Calculated properties

## silanol-terminated SiO<sub>2</sub> (α-cristobalite, (101) face) with 4.9 single ≡Si–OH sites per nm², O atom (in Cl3HHfInO2; bonded to H and In; accepting an H bond from O) of the adsorbed product of the step In-O-H* + HfCl4 → In-O-HfCl3* + HCl (earlier: InMe3 binds at O-H and loses Me as CH4, then H2O replaces the grafted group's Me with OH, releasing CH4 (twice)), coverage 0.61 per nm²
HSE06 ΔSCF on r2SCAN+rVV10 geometries results
remark: its lab check passed, but had no case like this; the product may have lower forms
O 1s binding energy (referenced to the vacuum level of the adsorbate-free surface, calibrated to one measured line): 537.70 eV
O 1s chemical shift referenced to the substrate's own O 1s line: -0.25 eV

## hydroxylated monoclinic HfO<sub>2</sub>(-111) surface (2.3 terminal OH/nm², 2.3 bridging OH/nm²), O atom (bonded to C and Si; one of 2 alike) of intact adsorbed Si(OEt)4, coverage 0.76 per nm²
PBEsol ΔSCF on r2SCAN+rVV10 geometries results
remark: its lab check passed, but had no case like this
O 1s binding energy (referenced to the vacuum level of the adsorbate-free surface, calibrated to one measured line): 536.47 eV
O 1s chemical shift referenced to the substrate's own O 1s line: 1.12 eV

## hydroxylated α-Al2O3(0001), with 15.3 bridging OH per nm², surface O atom (bonded to Al, and to Mo of the adsorbate; 0.5 Å above the adsorbate-free surface's top heavy atom) beside the adsorbed product of the step O-MoCl4* + H2O → O-MoCl3(OH)* + HCl (earlier: MoCl5 binds at O-H and loses Cl as HCl), coverage 0.73 per nm²
r2SCAN ΔSCF on r2SCAN+rVV10 geometries results
remark: its lab check passed, but had no case like this; the product may have lower forms
O 1s binding energy (referenced to the vacuum level of the adsorbate-free surface, calibrated to one measured line): 535.85 eV
O 1s chemical shift referenced to the substrate's own O 1s line: 1.61 eV
O 1s initial-state shift vs. the substrate line: 2.54 eV
final-state component of the O 1s CLS (referenced to the substrate line): -0.93 eV